{"compound": "ordered K₀.₆Na₀.₄I", "space_group": "#71", "method": "HSE06 hybrid DFT", "cell length a [Å]": 4.806, "lattice constant b [Å]": 6.968, "unit cell dimension c [Å]": 24.49}
{"compound": "RbKZnGe", "space_group": "#38", "system": "Sr-on-K substitution, 1 in 8", "method": "r2SCAN meta-GGA", "cell length a [Å]": 6.032, "lattice constant b [Å]": 10.69, "unit cell dimension c [Å]": 8.040, "average nearest-neighbor distance at the 15-coordinate dopant site [Å]": 3.872, "volumetric strain based on volume per atom [%]": -1.806}
{"compound": "Y₃IrPd₂Al₃", "space_group": "#157", "method": "r2SCAN meta-GGA", "cell length a [Å]": 7.036, "unit cell dimension c [Å]": 4.133}
{"compound": "BaMnGa₃", "space_group": "#123", "method": "r2SCAN meta-GGA", "remark": "doubtful: the k-mesh, or the interpolation on it, may be too coarse", "cell length a [Å]": 4.831, "unit cell dimension c [Å]": 4.820}
{"compound": "ScGaAl", "space_group": "#187", "system": "Ge-on-Ga substitution, 1 in 12", "method": "r2SCAN meta-GGA", "cell length a [Å]": 4.346, "unit cell dimension c [Å]": 3.253, "average nearest-neighbor distance at the 3-coordinate dopant site [Å]": 2.519, "volumetric strain based on volume per atom [%]": 0.106}
{"compound": "Ga₅AlAs₃Sb₃", "space_group": "#8", "system": "Se-on-As substitution (site 3 of 3), 1 in 9", "method": "r2SCAN meta-GGA", "cell length a [Å]": 13.89, "lattice constant b [Å]": 4.208, "unit cell dimension c [Å]": 11.83, "average nearest-neighbor distance at the 4-coordinate dopant site [Å]": 2.586, "volumetric strain based on volume per atom [%]": 1.203}
{"compound": "ZrTaAlC", "space_group": "#186", "system": "O-on-C substitution, 25% O", "method": "r2SCAN meta-GGA", "cell length a [Å]": 3.135, "unit cell dimension c [Å]": 14.51, "average nearest-neighbor distance at the 6-coordinate dopant site [Å]": 2.317, "volumetric strain based on volume per atom [%]": -1.293}
{"compound": "BaAu₂O₂", "space_group": "#70", "system": "La-on-Ba substitution, 1 in 6", "method": "r2SCAN meta-GGA", "cell length a [Å]": 8.618, "lattice constant b [Å]": 8.541, "unit cell dimension c [Å]": 10.40, "average nearest-neighbor distance at the 2-coordinate dopant site [Å]": 2.422, "volumetric strain based on volume per atom [%]": -0.063}
{"compound": "PtPd₂Te₆", "space_group": "#164", "system": "S-on-Te substitution (site 2 of 3), 1 in 24", "method": "r2SCAN meta-GGA", "cell length a [Å]": 4.050, "unit cell dimension c [Å]": 15.78, "average nearest-neighbor distance at the 3-coordinate dopant site [Å]": 2.514, "volumetric strain based on volume per atom [%]": -1.192}
{"compound": "C40 CrSi2", "space_group": "P6222", "system": "Pd substituting for Si, 1 in 18", "method": "r2SCAN meta-GGA", "cell length a [Å]": 4.423, "unit cell dimension c [Å]": 6.277, "average nearest-neighbor distance at the 10-coordinate dopant site [Å]": 2.545, "volumetric strain based on volume per atom [%]": 1.977}
{"compound": "ordered W₀.₂Mo₀.₈Rh", "space_group": "#123", "system": "Pd-on-Rh substitution (site 3 of 3), 5% Pd", "method": "r2SCAN meta-GGA", "cell length a [Å]": 2.729, "unit cell dimension c [Å]": 19.54, "average nearest-neighbor distance at the 12-coordinate dopant site [Å]": 2.764, "volumetric strain based on volume per atom [%]": 0.179}
{"compound": "6H-BaFeO₃", "system": "Cd-on-Fe substitution (site 2 of 2), 1 in 6", "method": "r2SCAN meta-GGA", "cell length a [Å]": 5.672, "unit cell dimension c [Å]": 14.21, "average nearest-neighbor distance at the 6-coordinate dopant site [Å]": 2.219, "volumetric strain based on volume per atom [%]": 5.697}
{"compound": "MgCrF₆", "space_group": "#148", "system": "In-on-Cr substitution, 1 in 4", "method": "r2SCAN meta-GGA", "cell length a [Å]": 5.080, "unit cell dimension c [Å]": 13.47, "average nearest-neighbor distance at the 6-coordinate dopant site [Å]": 2.061, "volumetric strain based on volume per atom [%]": 4.392}
{"compound": "Hf₂SnGeO₈", "space_group": "#47", "method": "r2SCAN meta-GGA", "cell length a [Å]": 3.130, "lattice constant b [Å]": 6.642, "unit cell dimension c [Å]": 6.749}
{"compound": "ScZnVO4", "space_group": "Imma", "method": "r2SCAN meta-GGA", "cell length a [Å]": 5.875, "lattice constant b [Å]": 6.152, "unit cell dimension c [Å]": 8.624}
{"compound": "ZrNbCoSi₂", "space_group": "#119", "method": "r2SCAN meta-GGA", "cell length a [Å]": 3.810, "unit cell dimension c [Å]": 10.97}